compound  space group  case  method  remark  result  measured
AuCuF6  R-3  -  LDA  doubtful: it relaxed to a cell whose proportions differ from the given one's by over 8%  elastic constant C44 34.56 GPa; Poisson's ratio (Hill average) 0.305; longitudinal speed of sound in a polycrystal 3.377 km/s; transverse speed of sound in a polycrystal 1.789 km/s; elastic Debye temperature 262.1 K  -
Ga2Te3  Imm2, #44  -  PBEsol  without LO-TO splitting  highest zone-center phonon frequency 224 cm⁻¹  -
ordered Ta0.5Nb0.5Mo2  P-3m1, #164  -  LDA  -  density of states within about 0.2 eV of the Fermi level 0.472 states/eV per atom  -
Ag4InSn  Amm2  -  AM05  doubtful: it includes the strain energy of another functional's geometry  energy of mixing from Ag2In and Ag2Sn in the Cmcm structure -8.062 meV/atom  -
TiV5  P-3m1, #164  -  PBEsol  -  bulk modulus 177 GPa  -
C6Mn2N6Ru  P-31m, #162  -  WC  not the ground state  largest spin moment on one atom 4.143 μB  -
CaINSr  P-3m1, #164  under biaxial strain of -1.5% in the (0001) plane  r2SCAN  -  energy relative to the unstrained cell 4.440 meV/atom; mean in-plane stress, positive in tension -1.956 GPa  -
AlSnY6  P4/mmm, #123  -  optB88-vdW  -  formation energy -0.34 eV per atom  -
Fe2BC  Amm2  -  PBEsol  -  bulk modulus 314 GPa  -
BaSrFe2O6  Fm-3m  -  HSE12s  -  volume 11.8 Å³ per atom  -
Al3BaZn  I-4m2, #119  -  r2SCAN+D4+SOC  -  volume 22.9 Å³ per atom  -
B2Cd  P6/mmm, #191  -  r2SCAN+D4  -  density of states within about 0.4 eV of the Fermi level 0.219 states/eV per atom  -
Ni6SbSn  P-6m2, #187  -  PBEsol  -  bulk modulus 192 GPa  -
TiIrGe  P-6m2  -1.5% uniaxial strain along [0001]  r2SCAN  -  mean transverse strain 0.196 %  -
MgCdZnSe3  R3m  on the lattice of MgCdZnS3  HSE06  -  lowest optical phonon at the zone centre (negative if imaginary) 17.06 cm⁻¹  -
In2SSb2SeTe4  Cm, #8  -  rVV10  -  volume 31.0 Å³ per atom  -
PdGa  Pm-3m  -  PBEsol  without LO-TO splitting  highest zone-center phonon frequency 156 cm⁻¹  -
ordered Ge0.25Si0.75  R3m, #160  under biaxial strain of -0.8% in the (0001) plane  HSE06  -  calculated band gap 1.03 eV  -
CdO6Ta2  C2/m, #12  -  MS-B86bl  -  volume 13.8 Å³ per atom  -
AgNiPtW  I-4m2, #119  -  PBEsol  -  elastic Debye temperature 302.4 K  -
ZnTe  P63mc  -  r2SCAN+D3(BJ)-ATM  -  static dielectric constant 10.3  ZnTe (sphalerite, F-43m): static permittivity = 9.67
CoSn  P21/m, #11  using the AuSn cell parameters  optPBE-vdW  -  net magnetic moment 0.74 μB per atom  -
BaI2  P-62m, #189  -  DD-RSH-CAM+SOC  -  calculated band gap 4.42 eV  -
GeSiTa  P4/mmm, #123  -  LAK  -  formation energy -0.14 eV per atom  -
Al2As7Ga2In3  R3m, #160  -  r2SCAN  -  volume 25.2 Å³ per atom  -
YInS2  R-3m  -  r2SCAN  -  volume 25.8 Å³ per atom  -
F4La3LuS4  Imm2, #44  -  LDA  -  calculated band gap 1.86 eV  -
delta-Al3Ni2  -  -1% uniaxial strain parallel to [11-20]  PBEsol  -  calculated band gap 0.00 eV  -
COTi4  P2/m, #10  -  HSE06  without LO-TO splitting  highest zone-center phonon frequency 664 cm⁻¹  -
BiIn4O12Sb3  Pm, #6  -  r2SCAN  -  mean electronic relative permittivity 5.475; long-wavelength refractive index (mean over directions) 2.340  -
CrN4Ti3  Pm-3m, #221  -  PBEsol+SOC  -  density of states within about 0.4 eV of the Fermi level 0.429 states/eV per atom; largest spin moment on one atom 2.291 μB; largest orbital moment on one atom, in size 0.026 μB  -
BeTe  P42/mnm, #136  -  HSE06+BSE  -  refractive index at 589 nm with excitons 2.897  BeTe (F-43m): refractive index = 2.65 (at 589 nm)